DFT results

r2SCAN+rVV10 run on Pb2CoWO6 (lead cobalt tungsten oxide) (space group C2/m, #12), Ga replacing Co (Ga_Co), 1 of 4 replaced (remark: not the ground state) finished: net μ_spin per cell = 8 Bohr magnetons
HSE06 run on thortveitite-type In2O7Si2, B replacing Si (B_Si), 1 of 8 replaced finished: substitution energy E_sub = 4.37 eV
rev-vdW-DF2 run on HfSnPt2Se8 (space group P2/m), Ga substituting for Pt (site 2 of 2), 1 in 4 finished: substitution energy E_sub = -0.17 eV
LDA run on AlGa2N3 (space group Cmc21) (remark: doubtful: it includes the strain energy of another functional's geometry) finished: enthalpy of formation = -1.04 eV per atom
r2SCAN+SOC run on Ta2Ti3C5 (tantalum titanium carbide) (space group R-3m, #166), Ge replacing C (Ge_C) (next to 6 Ti), 1 of 20 replaced finished: density of states N(E) averaged over approximately EF ± 0.4 eV = 0.271 states/eV per atom
r2SCAN+rVV10 run on Ti2MoSeTe5 (space group Cm) finished: lattice constant a = 6.287 angstrom, unit cell dimension b = 10.90 angstrom, lattice parameter c = 7.117 angstrom, calculated density = 6.446 g/cm³, average nearest-neighbor distance = 2.653 angstrom, mean nearest-neighbour (NN) distance of molybdenum for a coordination number of 6 = 2.703 angstrom
PET-OMat-S (machine-learned potential) run on AlB2-type B2Mg, Ge replacing Mg (Ge_Mg), 1 of 8 replaced finished: substitution energy E_sub = 2.05 eV
PBEsol run on CNTi2 (space group P3m1, #156), Mn replacing Ti (Mn_Ti) (site 6 of 6), 1 of 24 replaced finished: density of states N(E) averaged over approximately EF ± 0.4 eV = 0.310 states/eV per atom, spin polarization around the Fermi energy = -5.07 %, net μ_spin per cell = 0.992 Bohr magnetons, maximum site-projected spin moment = 1.057 Bohr magnetons
HSE06 run on ScAgTe2 (space group R3m), (11-20) surface, 6.3 Å film finished: average nearest-neighbor distance = 2.781 angstrom, geometric slab thickness excluding atomic radii = 4.664 angstrom, shortest nearest-neighbor distance = 2.715 angstrom
PBEsol run on β-Ge2Mo (space group I4/mmm, #139), Mn replacing Ge (Mn_Ge), 10% Mn-doped finished: lattice constant a = 3.282 angstrom, lattice parameter c = 8.235 angstrom, avg. dopant–NN distance (10 neighbors) = 2.684 angstrom, ΔV_atom/V_atom = -0.354 %
HSE06 run on Cd3Zn2S5 (cadmium zinc sulfide) (space group Cm, #8) finished: enthalpy of formation = -0.81 eV per atom
PBEsol run on Hf4C2SbAs (space group P-6m2), (11-20) surface, 8.4 Å film finished: work function Φ = 3.95 eV
r2SCAN run on CuSeO4 (space group P-1) finished: lattice constant a = 4.819 angstrom, unit cell dimension b = 5.081 angstrom, lattice parameter c = 7.371 angstrom
HSE06 run on chalcopyrite As2SiZn finished: calculated max. energy gap near EF = 1.781 eV, calculated electronic gap between occupied and empty levels = 1.781 eV; vs measured: band gap = 1.7 eV (chalcopyrite, 300 K, direct)
r2SCAN run on intermetallic MgLa2Y (space group I-4m2, #119) finished: lattice constant a = 5.032 angstrom, lattice parameter c = 10.28 angstrom
HSE06 run on Rb2In2SeS3 (space group Pm) (remark: doubtful) finished: directionally averaged hole effective mass (harmonic mean) = 0.778 m_0